Simulation summary

Task: estimate the rev-vdW-DF2 result for the reaction C2H4* + O* → CH2CH* + OH* on Mo(321) (remark: not checked against measurements).
Answer: reaction energy (each species adsorbed separately) 0.30 eV

Task: estimate the rev-vdW-DF2 result for the reaction Ru(acac)3* + H* → Ru(acac)2* + Hacac* on Ru(0001) (Hacac: acetylacetone (enol), acac: acetylacetonate) (remark: this method puts whole depositions too far uphill; an adsorbed state has a lower form, perhaps behind a barrier).
Answer: reaction energy (each species adsorbed separately) -1.33 eV